{"compound": "Bi4SSe5", "space_group": "C2/m", "method": "vdW-DF", "theoretical smallest direct gap [eV]": 0.351}